Task: estimate the DFT-PBEsol result for the (010) surface of AgH3NBr (P21/m) (5.9 Å film).
Answer: E_vac − E_CBM 2.6 eV

Q: What does DFT-r2SCAN give for Taᵢ× in Ni₅Ta₂ (C2/c) (28-atom cell)?
A: The maximum change in position of a host atom is 0.511 angstrom.

Task: estimate the DFT-PBEsol result for CuGd₃O₆ (P-1).
Answer: polycrystalline shear wave velocity 2.661 km/s and elastic-constant Debye temperature TD 376.4 K

Task: estimate the DFT-HSE06 result for Mg2Cd2S3Se (P4/mmm).
Answer: atomic volume 20 A^3/atom

Task: estimate the DFT-r2SCAN result for a two-dimensional structure of ordered PtSe₁.₅Te₀.₅ (P2₁/m) (1 layer).
Answer: VBM depth below vacuum 5.4 eV

Task: estimate the optB88-vdW result for a neutral P vacancy (site 2 of 3) in In2PAs (Pmm2) (32-atom cell) (remark: doubtful).
Answer: total spin magnetic moment of the cell 0.003 μ_B and maximum site-projected spin moment 0.000 μ_B

Task: estimate the DFT (LDA) result for Zr5TiZn6 (Cmmm).
Answer: average DOS within approximately ±0.4 eV of the Fermi level 0.587 states/eV per atom

Q: What does DFT-HSE06 give for a ReSc₆O₁₂(11-20) slab (R-3) (9.2 Å film)?
A: The maximum site-projected spin moment is 0.468 μ_B.